First-principles data

Br4 Np1 O1 (space group #87) | DFT-HSE06 | calculated band gap: 1.75 eV
As6 Ba5 In2 (space group #55) | r2SCAN+rVV10 shifted to the HSE06 gap | calculated onset above band gap: 0.57 eV | onset of direct absorption at 10 per μm: 1.79 eV | direct absorption at 589 nm: 23 per μm | efficiency of an ideal solar cell 0.5 μm thick by direct absorption: 13.1 %
B2 Co1 Ge1 O6 (space group #148) | r2SCAN+U | bulk modulus: 185 GPa
Co1 Ga1 Pt1 Ti1 (space group #216) | DFT-r2SCAN | mean Bader basin volume (Ti): 9.2 Å³ | mean Bader basin volume (Co): 13.0 Å³ | mean Bader basin volume (Pt): 21.4 Å³ | mean Bader basin volume (Ga): 12.4 Å³